First-principles data

| Crystal | Case | Method | Remark | Result |
|---|---|---|---|---|
| MnZnTe2 | film, in (10-10) orientation,, ≈11-Å-thick layer | PW91 | - | density of states within about 0.2 eV of the Fermi energy 0.407 states/eV per atom; degree of spin polarisation around E_F 3.59 %; largest single-site spin moment (m_max) 4.049 μB |
| Al2Cu | (101) film, about 10 Å thick, with Pt for the outermost Cu | PBE | doubtful | density of states within about 0.2 eV of the Fermi energy 0.366 states/eV per atom |